First-principles data

Task: estimate the r2SCAN+rVV10 result for a surface Ru atom (bonded to H, O and 9 Ru; 1.1 Å below the adsorbate-free surface's top heavy atom; one of 2 alike) beside reacted SiHCl3 (split into Cl2Si (on O and Ru), H (on Ru) and Cl (on Ru)) on Ru(0001), with a quarter layer of O in hcp hollows (2×2) (coverage 0.99 per nm²) (remark: other products may be lower).
Answer: bonded Ru–H distance 1.88 Å, bonded Ru–O distance 2.01 Å, shortest Ru–Ru bond 2.56 Å and largest bond length d(Ru–Ru) 2.84 Å